| Crystal | Symmetry | Functional | Remark | Minimum vertical separation between the two lowest conduction bands near the CBM (HSE06, up to 5 eV) [eV] |
|---|---|---|---|---|
| tetragonal O₄PrV | No. 141 | DFT-HSE06 | without spin-orbit coupling | 0.84 |
| orthorhombic MgN₂Sn | - | DFT-HSE06 | - | 2.57 |
| orthorhombic O₁₀Sn₃Ti₂ | No. 35 | DFT-HSE06 | - | 0.25 |
| BaSr4O5 | C2/m | DFT-HSE06 | - | 1.60 |
| BeGeN2 | Pna21 | DFT-HSE06 | - | 1.28 |
| orthorhombic LaO₃Y | - | DFT-HSE06 | - | 0.05 |
| Ti3GeO8 | C222 | DFT-HSE06 | - | 0.45 |
| orthorhombic O₅SrTi₂ | No. 62 | DFT-HSE06 | - | 0.00 |